According to AM05, CdMn₃Se₂Te₂ (R3m, rhombohedral) (remark: not the ground state) has a N(E) within ~0.2 eV of E_F of 0.344 states/eV per atom, a spin polarization ratio near the Fermi energy of -85.49 % and a largest local magnetic moment (spin contribution) of 4.380 Bohr magnetons. According to B1WC, C₁₀H₄Cl₂N₂S (P1̄, triclinic) has a theoretical bandgap of 2.54 eV. At the r²SCAN level, ZrHf4Co (P4/mmm) (-2.4% uniaxial strain along [001]) (remark: doubtful) shows a total energy per atom referenced to zero strain of 2.483 meV/atom. At the GLLB-SC level, ZrSnSe₂S₂ (P4̄, tetragonal) (+2.4% (110) biaxial strain) (remark: doubtful) shows a hole effective mass m_h* harmonically averaged over directions of 2.093 m_e. At the GGA-PBEsol level, Cs3NbO8 (I-42m) (on the lattice of Rb3NbO8) shows a bulk modulus of 57 GPa. At the GGA-PBEsol level, Ca₅PdCu₄ (P4/mmm, tetragonal) (remark: without LO-TO splitting) shows a highest Γ-point phonon frequency of 223 1/cm. According to HSE, Na₂InAlSe₄ (I4̄, tetragonal) has an atomic volume of 28.5 Å³ per atom. At the LDA level, K₃AsP₂ (C2/c, monoclinic) (uniaxial ε_[100] = +1.6%, ε_⊥ = 0) shows a theoretical bandgap of 0.53 eV.